| formula | space group | method | formation energy [eV/atom] |
|---|---|---|---|
| BeRh2O4 | Pnma, #62 | r2SCAN meta-GGA | -1.5 |